{"compound": "PdSnSe4", "space_group": "C2/m", "method": "r2SCAN+rVV10", "rate of change of the band gap with pressure [meV/GPa]": -101, "calculated band-gap deformation potential dE_g/d ln V [eV]": 3.78, "calculated direct band gap deformation potential ∂Eg,dir/∂ln V [eV]": 5.09, "bulk modulus under hydrostatic loading [GPa]": 37.3}
{"compound": "UGeCl6", "space_group": "R-3", "method": "r2SCAN+U", "electron occupation of the 3p subshell per chlorine atom": 5.3, "occupied Cl 3p band center relative to the valence band maximum [eV]": -2.92}
{"compound": "Rb3UPu3S8", "space_group": "R-3m", "method": "r2SCAN+rVV10", "in-plane (ab) hole effective mass [m_0]": 2.3}
{"compound": "Ag7ScF12", "space_group": "R-3", "method": "DFT (r2SCAN)", "mean atoms-in-molecules (AIM) basin volume for Ag [Å³]": 17.5, "mean atoms-in-molecules (AIM) basin volume for Sc [Å³]": 8.2, "mean atoms-in-molecules (AIM) basin volume for F [Å³]": 13.7}
{"compound": "cubic YScIrCu", "space_group": "#216", "system": "193Ir Mössbauer parameters", "method": "DFT (r2SCAN)", "Ir Mössbauer shift δ (w.r.t. Ir metal) [mm/s]": 2.12, "electric quadrupole splitting at the iridium nucleus [mm/s]": 0.00}
{"compound": "rhombohedral MnFe2Sb2(PO4)6", "space_group": "#148", "method": "r2SCAN+U", "Mn magnetic moment [μB]": -4.43, "Fe magnetic moment [μB]": 4.05}
{"compound": "orthorhombic HoRuB2", "space_group": "#62", "system": "99Ru Mössbauer parameters", "method": "DFT (r2SCAN)", "Ru Mössbauer shift δ (w.r.t. Ru metal) [mm/s]": -0.19, "Ru Mössbauer quadrupole coupling constant e²qQ [mm/s]": 0.49, "electric field gradient Vzz at Ru [×10²¹ V/m²]": 6.38, "(Vxx − Vyy)/Vzz at the Ru site": 0.79}
{"compound": "triclinic KHgF6", "space_group": "#2", "method": "DFT (r2SCAN)", "V/N [Å^3/atom]": 16.5}